{"compound": "rhombohedral Zn4MgO5", "space_group": "R3m", "system": "+1.5% biaxial strain parallel to (0001)", "method": "LDA", "hole mass (harmonic mean over directions) [m_e]": 0.476}